Q: What does r2SCAN meta-GGA give for RhNi$_{2}$Cu$_{2}$Al$_{5}$ (space group P4mm) (-1% (001) biaxial strain)?
A: The DOS near E$_{F}$ (about ±0.2 eV) is 0.319 states/eV per atom and the half-trace of the in-plane stress tensor (compression negative) is -1.919 GPa.

Q: What does DFT-LDA give for BaYMn4P4 (space group P4/mmm) (at 6 GPa)?
A: The DOS near E$_{F}$ (about ±0.2 eV) is 0.900 states/eV per atom, the spin polarization around the Fermi energy is -12.13 % and the largest on-site spin moment is 0.294 μ_B.

Task: estimate the MS0 result for A15 Nb$_{3}$In (+1% (001) biaxial strain).
Answer: DOS near E$_{F}$ (about ±0.2 eV) 1.448 states/eV per atom, E$_{strain}$ 2.738 meV per atom and half-trace of the in-plane stress tensor (compression negative) 2.549 GPa

Task: estimate the r2SCAN meta-GGA result for Fe$_{2}$Mn$_{3}$Pd$_{4}$ (space group C2/m) (remark: not the ground state).
Answer: DOS near E$_{F}$ (about ±0.2 eV) 0.508 states/eV per atom, spin polarization around the Fermi energy -43.80 % and largest on-site spin moment 4.160 μ_B

Q: What does r2SCAN meta-GGA give for MoCl3 (space group Pm-3m) (at 1.5 GPa)?
A: The DOS near E$_{F}$ (about ±0.2 eV) is 1.136 states/eV per atom and the mean Fermi velocity ⟨v$_{F}$⟩ is 3.706 10⁵ m/s.

Q: What does r²SCAN+D3(BJ) give for TaS$_{2}$ (space group R$\bar{3}$m) (under 0.5 GPa pressure)?
A: The DOS near E$_{F}$ (about ±0.2 eV) is 0.502 states/eV per atom.

Task: estimate the HSE12 result for Ni$_{4}$PtAl$_{3}$ (space group P4/mmm).
Answer: DOS near E$_{F}$ (about ±0.2 eV) 0.246 states/eV per atom

Task: estimate the DFT (PBEsol) result for PrNiSi (space group P4/nmm).
Answer: DOS near E$_{F}$ (about ±0.2 eV) 2.378 states/eV per atom, spin polarization around the Fermi energy 72.24 % and largest on-site spin moment 1.965 μ_B

Task: estimate the mBEEF result for Mo2Co3Si4 (space group Imm2) (+2.4% biaxial strain in the (001) plane).
Answer: DOS near E$_{F}$ (about ±0.2 eV) 0.715 states/eV per atom

Q: What does MS1 give for TlBiS (space group C2/m)?
A: The DOS near E$_{F}$ (about ±0.2 eV) is 0.364 states/eV per atom.

Task: estimate the SCAN result for MoNiAg$_{2}$Al$_{6}$ (space group Amm2) (ε_[100] = -3%, uniaxial).
Answer: DOS near E$_{F}$ (about ±0.2 eV) 0.323 states/eV per atom

Task: estimate the SCAN+rVV10 result for Fe$_{5}$Pt$_{3}$ (space group I4/mmm) (in the unit cell of Fe$_{5}$Co$_{3}$).
Answer: DOS near E$_{F}$ (about ±0.2 eV) 0.902 states/eV per atom, spin polarization around the Fermi energy -75.05 % and largest on-site spin moment 2.908 μ_B